fcc Au(111)/hexagonal MoSe2(0001) junction; r2SCAN+rVV10; smallest cross-interface atomic separation 2.84 Å; interfacial dipole energy 0.719 eV
Fm-3m NaBr(100) on Fd-3m CoAl2O4(100); r2SCAN+rVV10; smallest cross-interface atomic separation 2.18 Å; interfacial dipole energy -1.73 eV
cubic HoTe(100)/cubic NaBr(100) junction; r2SCAN+rVV10; smallest cross-interface atomic separation 3.07 Å; interfacial dipole energy 0.748 eV
bcc Mo(100)/cubic MgAl2O4(110) junction, coincidence cell 3; r2SCAN+rVV10; smallest cross-interface atomic separation 1.98 Å; interfacial dipole energy 0.0975 eV
I4/mcm Nb5Si3(100) on Fm-3m NaF(100); r2SCAN+rVV10; smallest cross-interface atomic separation 2.12 Å; interfacial dipole energy 2.30 eV
trigonal Ti2O(01-11)/cubic ZnS(110) junction; r2SCAN+rVV10; smallest cross-interface atomic separation 2.38 Å; interfacial dipole energy -1.26 eV
cubic FeRh(100)/monoclinic Ga2O3(100) junction; r2SCAN+rVV10; smallest cross-interface atomic separation 2.10 Å; interfacial dipole energy -0.446 eV
hexagonal ZrB2(10-11)/cubic AlSb(110) junction; r2SCAN+rVV10; smallest cross-interface atomic separation 2.10 Å; interfacial dipole energy -0.235 eV
tetragonal Ba2Nb5O9(001)/cubic BAs(100) junction; r2SCAN+rVV10; smallest cross-interface atomic separation 3.01 Å; interfacial dipole energy -3.77 eV
R-3m PdCoO2(0001) on F-43m ZnS(111)A; r2SCAN+rVV10; smallest cross-interface atomic separation 2.39 Å; interfacial dipole energy 0.863 eV
Fm-3m Ag(100) on P-3m1 Mg3Sb2(10-11); r2SCAN+rVV10; smallest cross-interface atomic separation 2.56 Å; interfacial dipole energy 1.00 eV
hexagonal Ru(10-10)/monoclinic SrBi2O4(100) junction; r2SCAN+rVV10; smallest cross-interface atomic separation 2.21 Å; interfacial dipole energy 2.10 eV
rhombohedral BaGeF6(10-10)/cubic In2O3(100) junction; r2SCAN+rVV10; smallest cross-interface atomic separation 2.19 Å
hexagonal NiSb(10-11)/cubic ZnS(110) junction; r2SCAN+rVV10; smallest cross-interface atomic separation 2.17 Å; interfacial dipole energy -0.233 eV
body-centered tetragonal In(101)/tetragonal Ba2ZnN2(110) junction; r2SCAN+rVV10; smallest cross-interface atomic separation 2.40 Å; interfacial dipole energy 1.82 eV
trigonal Ta2C(0001)/4H SiC(0001)A junction; r2SCAN+rVV10; smallest cross-interface atomic separation 2.31 Å; interfacial dipole energy 1.26 eV
perovskite Ti3AlN(110)/rhombohedral AlF3(11-20) junction; r2SCAN+rVV10; smallest cross-interface atomic separation 1.97 Å; interfacial dipole energy -2.20 eV
tetragonal TaO2(110)/hexagonal CdS(11-20) junction, coincidence cell 2; r2SCAN+rVV10; smallest cross-interface atomic separation 2.27 Å; interfacial dipole energy -0.573 eV
CsCl-type NdCd(100)/cubic CdF2(111) junction, coincidence cell 3; r2SCAN+rVV10; smallest cross-interface atomic separation 2.23 Å; interfacial dipole energy -1.65 eV
tetragonal HfSiS(001)/cubic BaSe(100) junction; r2SCAN+rVV10; smallest cross-interface atomic separation 3.43 Å; interfacial dipole energy 0.453 eV
Fm-3m Pt(111) on Pmc21 AlGaN2(110) [wurtzite (10-10)], fit 2; r2SCAN+rVV10; smallest cross-interface atomic separation 2.11 Å; interfacial dipole energy 0.986 eV
hexagonal AuSn(10-10)/orthorhombic SrSnO3(010) junction; r2SCAN+rVV10; smallest cross-interface atomic separation 2.09 Å; interfacial dipole energy 0.253 eV
α-Al(100)/tetragonal InGaAs2(112) [zincblende (110)] junction; r2SCAN+rVV10; smallest cross-interface atomic separation 2.48 Å; interfacial dipole energy -0.0303 eV
cubic Ir(100)/tetragonal LaCuOS(102) junction; r2SCAN+rVV10; smallest cross-interface atomic separation 2.01 Å; interfacial dipole energy 2.14 eV
fcc Pt(100)/tetragonal LaCuOSe(102) junction; r2SCAN+rVV10; smallest cross-interface atomic separation 2.05 Å; interfacial dipole energy 1.99 eV
hexagonal La(0001)/trigonal CaMg2Bi2(0001) junction; r2SCAN+rVV10; smallest cross-interface atomic separation 3.20 Å; interfacial dipole energy 0.189 eV
fcc Pt(110)/cubic Si(110) junction, coincidence cell 4; r2SCAN+rVV10; smallest cross-interface atomic separation 2.24 Å; interfacial dipole energy 0.528 eV
cubic YH2(111)/cubic CaF2(111) junction; r2SCAN+rVV10; smallest cross-interface atomic separation 2.36 Å; interfacial dipole energy 0.977 eV
α-Ta(110)/cubic GaSb(110) junction; r2SCAN+rVV10; smallest cross-interface atomic separation 2.64 Å; interfacial dipole energy 0.687 eV
cubic RbF(100)/sulvanite-type Cu3VSe4(100) junction; r2SCAN+rVV10; smallest cross-interface atomic separation 1.88 Å
orthorhombic Cu3Sn(021)/SiC(110) (F-43m) junction; r2SCAN+rVV10; smallest cross-interface atomic separation 1.99 Å; interfacial dipole energy -0.619 eV
trigonal TiSe2(0001)/tetragonal ZrO2(101) junction; r2SCAN+rVV10; smallest cross-interface atomic separation 3.13 Å; interfacial dipole energy -0.500 eV